Computed values

| Compound | Space group | Functional | Average electron effective mass [m_0] |
|---|---|---|---|
| trigonal ordered ZnTe<sub>0.875</sub>S<sub>0.125</sub> | P3m1 | DFT-r2SCAN | 0.15 |